{"formula": "intermediate of the gas-phase oxidative addition NbCp(CO)3 + SiH2Cl2 → NbH(SiHCl2)Cp(CO)3", "case": "singlet, with both the reactant and the product bonds", "xc": "ωB97X-D3(BJ)", "length of the Si–H bond that is cleaved in the reaction [Å]": 1.79, "Mayer bond order of the Si–H bond broken in the reaction": 0.32, "distance between the Nb and Si atoms that become bonded in the reaction [Å]": 2.59, "Mayer bond order (MBO) of the Nb–Si bond created during the reaction": 0.71, "distance between the Nb and H atoms that become bonded in the reaction [Å]": 1.81, "Mayer bond order (MBO) of the Nb–H bond created during the reaction": 0.50}
{"formula": "transition state of the gas-phase protolysis SiH3N(CH3)2 + CH3CH(CH3)OH → SiH2(N(CH3)2)(OCH(CH3)2) + H2", "case": "singlet pathway", "xc": "ωB97X-D3(BJ)", "Si···H separation in the bond undergoing cleavage [Å]": 1.78, "Si-H Mayer bond order (breaking bond)": 0.52, "H···O separation in the bond undergoing cleavage [Å]": 1.13, "H-O Mayer bond order (breaking bond)": 0.52, "r_Si–O (forming bond) [Å]": 1.85, "BO_Mayer(Si–O) of the forming bond": 0.64}
{"formula": "transition state of the gas-phase oxidative addition Ir(EtCp)(CO) + SiH2Cl2 → IrH(SiHCl2)(EtCp)(CO)", "case": "along the triplet reaction coordinate", "xc": "ωB97X-D3(BJ)", "Si···H separation in the bond undergoing cleavage [Å]": 2.18, "Si-H Mayer bond order (breaking bond)": 0.24, "r_Ir–Si (forming bond) [Å]": 2.30, "BO_Mayer(Ir–Si) of the forming bond": 0.89, "r_Ir–H (forming bond) [Å]": 1.65, "BO_Mayer(Ir–H) of the forming bond": 0.69}
{"formula": "the transition state of the gas-phase ligand exchange SiH2I2 + SiF4 → SiHFI2 + SiHF3", "case": "singlet path", "xc": "ωB97X-D3(BJ)", "Si···H separation in the bond undergoing cleavage [Å]": 1.69, "Si-H Mayer bond order (breaking bond)": 0.43, "Si···F separation in the bond undergoing cleavage [Å]": 1.81, "Si-F Mayer bond order (breaking bond)": 0.61, "r_Si–F (forming bond) [Å]": 1.82, "BO_Mayer(Si–F) of the forming bond": 0.61}
{"formula": "fourth transition state in the aqueous cleavage of the Si-H bond of SiH(NH2)2-H (a cluster model of hydrogen-rich nitride or polysilazane) by water", "case": "3 further explicit waters, in pure water, associative path; at this point: Si-O forms and 2 H transfers", "xc": "B3LYP-D4/C-PCM", "distance between the central Si and the leaving H [Å]": 1.494, "imaginary frequency (absolute value) [cm^-1]": 152, "length of the partially formed Si-O bond [Å]": 2.389, "∠(incoming group···central atom–leaving group) [°]": 178}
{"formula": "intermediate in the aqueous cleavage of the Si-H bond of Si(SiH3)3-H (a cluster model of silicon) by F⁻", "case": "no further explicit waters, etchant at 1 mol/L, associative path; at this point: adduct", "xc": "B3LYP-D4/C-PCM", "distance between the central Si and the leaving H [Å]": 1.497, "d(Si–F) of the new bond [Å]": 1.795, "entering group–reaction centre–leaving group bond angle [°]": 90}
{"formula": "the transition state in the aqueous oxidation of the Si-H bond of Si(OSiH3)2(SiH3)-H (a cluster model of silicon's native oxide) by H2O2 with HCl", "case": "3 further explicit waters, etchant at 1 mol/L, its parts already together, one-step oxidation; at this point: Si-O forms, H-O forms, Si-H breaks, O-O breaks and 2 H transfers", "xc": "B3LYP-D4/C-PCM", "distance between the central Si and the leaving H [Å]": 1.555, "imaginary frequency (absolute value) [cm^-1]": 571, "length of the partially formed Si-O bond [Å]": 1.822, "∠(incoming group···central atom–leaving group) [°]": 62}
{"formula": "SiH₃N(CH₃)₂ + PH₃ → CH₃N(CH₃)SiH₂PH₂ + H₂ TS (protolysis, gas phase)", "case": "singlet pathway", "xc": "ωB97X-D3(BJ)", "Si···H separation in the bond undergoing cleavage [Å]": 1.67, "Si-H Mayer bond order (breaking bond)": 0.50, "H···P separation in the bond undergoing cleavage [Å]": 1.79, "H-P Mayer bond order (breaking bond)": 0.39, "r_Si–P (forming bond) [Å]": 2.45, "BO_Mayer(Si–P) of the forming bond": 0.66}
{"formula": "second transition state in the aqueous cleavage of the Si-H bond of Si(OH)3-H by OH⁻ with N(CH3)4⁺", "case": "3 further explicit waters, etchant at 1 mol/L, its parts already together, associative path; at this point: Si-H breaks and H transfer", "xc": "B3LYP-D4/C-PCM", "distance between the central Si and the leaving H [Å]": 2.308, "imaginary frequency (absolute value) [cm^-1]": 366}
{"formula": "second transition state in the aqueous cleavage of the Si-H bond of SiH2(OH)-H by HF2⁻", "case": "3 further explicit waters, etchant at 1 mol/L, associative path; at this point: Si-H breaks and H transfer", "xc": "B3LYP-D4/C-PCM", "distance between the central Si and the leaving H [Å]": 1.794, "imaginary frequency (absolute value) [cm^-1]": 536}
{"formula": "the intermediate in the aqueous cleavage of the Si-H bond of Si(OSiH3)2(SiH3)-H (a cluster model of silicon's native oxide) by HF2⁻", "case": "3 further explicit waters, etchant at 1 mol/L, associative path; at this point: adduct", "xc": "B3LYP-D4/C-PCM", "distance between the central Si and the leaving H [Å]": 1.484, "d(Si–F) of the new bond [Å]": 1.836, "entering group–reaction centre–leaving group bond angle [°]": 86}
{"formula": "intermediate in the aqueous oxidation of the Si-H bond of Si-H on the dimer of a nine-atom cage cut from Si(100) and capped with H (a cluster model of silicon) by H2O2 with F⁻", "case": "3 further explicit waters, etchant at 1 mol/L, its parts already together, multistep oxidation; at this point: adduct", "xc": "B3LYP-D4/C-PCM", "distance between the central Si and the leaving H [Å]": 1.496, "d(Si–O) of the new bond [Å]": 1.904, "entering group–reaction centre–leaving group bond angle [°]": 90}
{"formula": "the transition state in the aqueous cleavage of the Si-H bond of SiH(GeH3)2-H (a cluster model of SiGe) by water (helped by H3PO4)", "case": "3 further explicit waters, etchant at 1 mol/L, direct path with no adduct; at this point: Si-O forms, Si-H breaks and 4 H transfers", "xc": "B3LYP-D4/C-PCM", "distance between the central Si and the leaving H [Å]": 1.722, "imaginary frequency (absolute value) [cm^-1]": 861, "length of the partially formed Si-O bond [Å]": 1.975, "∠(incoming group···central atom–leaving group) [°]": 175}
{"formula": "second transition state in the aqueous cleavage of the Si-H bond of SiH2(SiH3)-H (a cluster model of silicon) by OH⁻ with N(CH3)4⁺", "case": "3 further explicit waters, etchant at 1 mol/L, its parts already together, associative path; at this point: Si-H breaks and H transfer", "xc": "B3LYP-D4/C-PCM", "distance between the central Si and the leaving H [Å]": 2.056, "imaginary frequency (absolute value) [cm^-1]": 919}
{"formula": "first transition state in the aqueous cleavage of the Si-H bond of Si(SiH3)(OH)2-H (a cluster model of silicon) by NH2O⁻", "case": "3 further explicit waters, etchant at 1 mol/L, associative path; at this point: Si-O forms and H transfer", "xc": "B3LYP-D4/C-PCM", "distance between the central Si and the leaving H [Å]": 1.485, "imaginary frequency (absolute value) [cm^-1]": 284, "length of the partially formed Si-O bond [Å]": 2.957, "∠(incoming group···central atom–leaving group) [°]": 82}
{"formula": "the first intermediate in the aqueous cleavage of the Si-H bond of Si-H at a corner of a ten-atom cage cut from silicon and capped with H, as on a (111) face (a cluster model of silicon) by OH⁻ with N(CH3)4⁺", "case": "3 further explicit waters, etchant at 1 mol/L, its parts already together, associative path; at this point: adduct", "xc": "B3LYP-D4/C-PCM", "distance between the central Si and the leaving H [Å]": 1.489, "d(Si–O) of the new bond [Å]": 1.782, "entering group–reaction centre–leaving group bond angle [°]": 98}